Within r²SCAN+rVV10 with HSE06 band edges, trigonal HfSe₂(0001) on top of cubic GaP(111)B is found to have a valence-band offset (HfSe₂ minus GaP) of -0.852 eV and a conduction-band offset (HfSe₂ minus GaP) of -2.07 eV.
Within r²SCAN+rVV10 with HSE06 band edges, cubic PbS(110) on top of orthorhombic Sr₂SnS₄(100) is found to have a valence-band offset (PbS minus Sr₂SnS₄) of 1.97 eV and a conduction-band offset (PbS minus Sr₂SnS₄) of -1.17 eV.
tetragonal CdAs₂(100) on top of orthorhombic FeSi₂(010) was studied in r²SCAN+rVV10 with HSE06 band edges, where its valence-band offset (CdAs₂ minus FeSi₂) equals -0.521 eV and its conduction-band offset (CdAs₂ minus FeSi₂) equals -1.23 eV.
F-43m GaAs(110) on I4/mmm Sr2ZnN2(001) was studied in r²SCAN+rVV10 with HSE06 band edges, where its valence-band offset (GaAs minus Sr₂ZnN₂) equals -0.713 eV and its conduction-band offset (GaAs minus Sr₂ZnN₂) equals -1.03 eV.
Within r²SCAN+rVV10 with HSE06 band edges, rhombohedral RbHoO₂(0001) on top of cubic Ge(111) (remark: 4f levels left out) is found to have a valence-band offset (RbHoO₂ minus Ge) of -0.973 eV and a conduction-band offset (RbHoO₂ minus Ge) of 3.42 eV.
cubic PbS(110) on top of trigonal SiO₂(101̄1), lattice match 2 was studied in r²SCAN+rVV10 with HSE06 band edges, where its valence-band offset (PbS minus SiO₂) equals 3.43 eV and its conduction-band offset (PbS minus SiO₂) equals -3.99 eV.
tetragonal AgInS₂(101) on top of rhombohedral InSe(0001) was studied in r²SCAN+rVV10 with HSE06 band edges, where its valence-band offset (AgInS₂ minus InSe) equals -0.370 eV and its conduction-band offset (AgInS₂ minus InSe) equals -0.0404 eV.
γ-Mg₂GeO₄(110) on top of cubic MgAl₂O₄(110) was studied in r²SCAN+rVV10 with HSE06 band edges, where its valence-band offset (Mg₂GeO₄ minus MgAl₂O₄) equals -0.319 eV and its conduction-band offset (Mg₂GeO₄ minus MgAl₂O₄) equals -2.34 eV.
zircon-type ZrSiO₄(110) on top of tetragonal Ca₄Sb₂O(001) was studied in r²SCAN+rVV10 with HSE06 band edges, where its valence-band offset (ZrSiO₄ minus Ca₄Sb₂O) equals -4.92 eV and its conduction-band offset (ZrSiO₄ minus Ca₄Sb₂O) equals 0.206 eV.
Within r²SCAN+rVV10 with HSE06 band edges, Fm-3m SrO(100) on I-42d ZnSiAs2(100) is found to have a valence-band offset (SrO minus ZnSiAs₂) of -1.66 eV and a conduction-band offset (SrO minus ZnSiAs₂) of 1.43 eV.
Within r²SCAN+rVV10 with HSE06 band edges, Nowotny–Juza LiZnN(110) on top of tetragonal SnO₂(110) is found to have a valence-band offset (LiZnN minus SnO₂) of 2.84 eV and a conduction-band offset (LiZnN minus SnO₂) of 1.89 eV.
P4/nmm BiOCl(001) on Amm2 SrNb6O16(010) was studied in r²SCAN+rVV10 with HSE06 band edges, where its valence-band offset (BiOCl minus SrNb₆O₁₆) equals -0.782 eV and its conduction-band offset (BiOCl minus SrNb₆O₁₆) equals -0.561 eV.
Within r²SCAN+rVV10 with HSE06 band edges, orthorhombic perovskite YScO₃(110) on top of orthorhombic MgTi₂O₅(110) is found to have a valence-band offset (YScO₃ minus MgTi₂O₅) of 0.250 eV and a conduction-band offset (YScO₃ minus MgTi₂O₅) of 2.10 eV.
Within r²SCAN+rVV10 with HSE06 band edges, antifluorite Be₂C(111) on top of SiC(111)B [F4̄3m] is found to have a valence-band offset (Be₂C minus SiC) of 2.05 eV and a conduction-band offset (Be₂C minus SiC) of 1.74 eV.
Within r²SCAN+rVV10 with HSE06 band edges, rhombohedral Sr₃P₂O₈(0001) on top of InSe(0001) [P6₃/mmc] is found to have a valence-band offset (Sr₃P₂O₈ minus InSe) of 0.0186 eV and a conduction-band offset (Sr₃P₂O₈ minus InSe) of 6.43 eV.
Within r²SCAN+rVV10 with HSE06 band edges, cubic Rb₂Te(111) on top of hexagonal WSe₂(0001) is found to have a valence-band offset (Rb₂Te minus WSe₂) of 0.964 eV and a conduction-band offset (Rb₂Te minus WSe₂) of 2.07 eV.
orthorhombic Sb₂Se₃(100) on top of cubic BAs(110) was studied in r²SCAN+rVV10 with HSE06 band edges, where its valence-band offset (Sb₂Se₃ minus BAs) equals -0.607 eV and its conduction-band offset (Sb₂Se₃ minus BAs) equals -1.02 eV.
Within r²SCAN+rVV10 with HSE06 band edges, tetragonal Hg₂GeSe₄(001) on top of cubic Co₃O₄(100) is found to have a valence-band offset (Hg₂GeSe₄ minus Co₃O₄) of 0.655 eV and a conduction-band offset (Hg₂GeSe₄ minus Co₃O₄) of -1.42 eV.
cubic BeS(100) on top of orthorhombic Ag₂BaSnS₄(001), lattice match 2 was studied in r²SCAN+rVV10 with HSE06 band edges, where its valence-band offset (BeS minus Ag₂BaSnS₄) equals -1.65 eV and its conduction-band offset (BeS minus Ag₂BaSnS₄) equals 1.11 eV.
tetragonal Ba₂ZrO₄(110) on top of HfO₂(010) [Pbca] was studied in r²SCAN+rVV10 with HSE06 band edges, where its valence-band offset (Ba₂ZrO₄ minus HfO₂) equals 0.835 eV and its conduction-band offset (Ba₂ZrO₄ minus HfO₂) equals -0.564 eV.
orthorhombic AgCuS(010) on top of cubic LaAlO₃(110) was studied in r²SCAN+rVV10 with HSE06 band edges, where its valence-band offset (AgCuS minus LaAlO₃) equals 1.50 eV and its conduction-band offset (AgCuS minus LaAlO₃) equals -2.24 eV.
Within r²SCAN+rVV10 with HSE06 band edges, cubic C(100) on top of HfO₂(001) [Pbca] is found to have a valence-band offset (C minus HfO₂) of 3.60 eV and a conduction-band offset (C minus HfO₂) of 2.90 eV. Measurements on C on HfO2 find a Schottky barrier for electrons of 2.05 eV (graphene contact). Measurements on the interface of C with HfO2 find a valence band offset of 2.6 eV (C's edge is the higher, 120 C ALD film on H-terminated diamond).
Within r²SCAN+rVV10 with HSE06 band edges, tetragonal AlGaAs₂(100) [zincblende (110)] on top of cubic BaSnO₃(100), lattice match 3 is found to have a valence-band offset (AlGaAs₂ minus BaSnO₃) of 2.78 eV and a conduction-band offset (AlGaAs₂ minus BaSnO₃) of 1.95 eV.
Within r²SCAN+rVV10 with HSE06 band edges, orthorhombic Rb₂P₃(011) on top of cubic Ge(100) is found to have a valence-band offset (Rb₂P₃ minus Ge) of -0.483 eV and a conduction-band offset (Rb₂P₃ minus Ge) of 0.202 eV.